{"compound": "silicon vacancy (V_Si) near the interface of SiO2 with (110)-oriented Si0.75Ge0.25 coherently strained to silicon", "system": "depth in Si0.75Ge0.25 = 6.5 Å relative to interface 2, first-shell neighbours 2×Ge, 2×Si", "method": "HSE", "remark": "one site in one model; one charge is only metastable; a nearby site is lower; a lower state of another sort isn't counted; the defect moves or rebonds away from this site; this method missed its lab check", "trap energy ET − EV for the -2/-3 transition, with respect to the Si0.75Ge0.25 valence band [eV]": 1.15, "CTL (-2/-3) depth below the Si0.75Ge0.25 CBM [eV]": -0.25, "(-2/-3) charge transition level above the VBM of amorphous SiO2 [eV]": 5.00, "(-2/-3) charge transition level below the CBM of amorphous SiO2 [eV]": 2.47}